Computed values

At the HSE06 on r²SCAN geometries level, aluminum interstitial at the 90° Shockley partial in silicon in No. 227 (Burgers vector 1/6⟨112⟩, line along ⟨110⟩, glide plane (111), core structure: glide set, with the double-period reconstruction, one defect per 15.4 Å of line) (remark: the same calculation in r2SCAN missed its lab check) shows a defect–dislocation binding energy at EF = EV + 0.09 eV, positive for attraction of 1.09 eV and a defect–dislocation binding energy at EF = EV + 0.97 eV, positive for attraction of 1.24 eV.